DFT results

DFT-PBEsol predicts that orthorhombic C4NbTa2V (space group Pmmm) has a θ_D from the mean sound velocity of 667.0 K.